Calculations on Sc7Zn3B10 (Amm2, orthorhombic) with r2SCAN yield a formation energy of -0.73 eV/atom.